tetragonal CaGaGePd$_{2}$ in P4/nmm, no. 129, Ga$_{\mathrm{i}}$ (q = 0), 30-atom cell
functional: r2SCAN meta-GGA
greatest distance moved by any host atom: 2.690 Å

trigonal MgS$_{5}$TeZn$_{5}$ in P3m1, no. 156, Zn$_{\mathrm{i}}$ (q = 0), 48-atom cell
functional: r2SCAN meta-GGA
greatest distance moved by any host atom: 0.382 Å

cubic KO$_{3}$Ta in Pm$\bar{3}$m, no. 221, O$_{\mathrm{i}}$ (q = 0), 40-atom cell
functional: GGA-PBEsol
greatest distance moved by any host atom: 0.703 Å

rhombohedral As$_{4}$Ga$_{4}$InN in R3m, no. 160, V$_{\mathrm{N}}$ (q = 0), 40-atom cell
functional: r2SCAN meta-GGA
greatest distance moved by any host atom: 0.403 Å

tetragonal AgAu$_{5}$ in P4/mmm, no. 123, N$_{\mathrm{i}}$ (q = 0), 24-atom cell
functional: r2SCAN meta-GGA
greatest distance moved by any host atom: 0.167 Å

orthorhombic Br$_{3}$Cu$_{2}$Rb in Cmcm, no. 63, Cu$_{\mathrm{i}}$ (q = 0), 24-atom cell
functional: r2SCAN meta-GGA
greatest distance moved by any host atom: 0.967 Å

hexagonal MnSn$_{2}$Zr$_{6}$ in P$\bar{6}$2m, no. 189, V$_{\mathrm{Zr}}$ (q = 0) (14-fold site), 27-atom cell
functional: r2SCAN meta-GGA
greatest distance moved by any host atom: 0.249 Å

α-H$_{2}$O$_{4}$U, O$_{\mathrm{i}}$ (q = 0), 56-atom cell
functional: r2SCAN meta-GGA
greatest distance moved by any host atom: 0.796 Å

trigonal CrMo$_{2}$N$_{4}$V in P3m1, no. 156, neutral vanadium on the Mo site (site 1 of 2), 32-atom cell
functional: GGA-PBEsol
remark: doubtful: the cells may differ in a second way, such as a distortion that only some of them made, so their differences needn't come from the stated change
greatest distance moved by any host atom: 0.089 Å

tetragonal Bi$_{2}$Cs$_{2}$MgSr in P$\bar{4}$m2, no. 115, Cu$_{\mathrm{i}}$ (q = 0), 24-atom cell
functional: r2SCAN meta-GGA
greatest distance moved by any host atom: 0.576 Å

hexagonal CScSnZr in P$\bar{6}$m2, no. 187, Sn$_{\mathrm{i}}$ (q = 0), 32-atom cell
functional: r2SCAN meta-GGA
greatest distance moved by any host atom: 0.955 Å

trigonal Pt$_{3}$S$_{2}$Se$_{8}$Sn$_{2}$ in P3m1, no. 156, Se$_{\mathrm{i}}$ (q = 0), 45-atom cell
functional: r²SCAN+D3(BJ)
greatest distance moved by any host atom: 0.639 Å

monoclinic In$_{4}$Rh in P2/m, no. 10, In$_{\mathrm{i}}$ (q = 0), 30-atom cell
functional: r2SCAN meta-GGA
greatest distance moved by any host atom: 0.342 Å

trigonal BaBiO$_{6}$Os in P312, no. 149, Bi$_{\mathrm{i}}$ (q = 0), 27-atom cell
functional: r2SCAN meta-GGA
greatest distance moved by any host atom: 0.440 Å

orthorhombic AlCTi$_{3}$ in Cmcm, no. 63, Al$_{\mathrm{i}}$ (q = 0), 30-atom cell
functional: r2SCAN meta-GGA
greatest distance moved by any host atom: 0.678 Å

LaHfGe3 in P63/mmc, neutral He interstitial, 30-atom cell
functional: r2SCAN meta-GGA
greatest distance moved by any host atom: 0.169 Å